Calculated properties

[r2SCAN meta-GGA] (01-15)-oriented ordered ScTe0.5S0.5 surface (R3m): surface energy σ = 0.70 J m⁻²
[HSE06 hybrid DFT] rocksalt CdO: magnetic moment = 0.00 μ_B/atom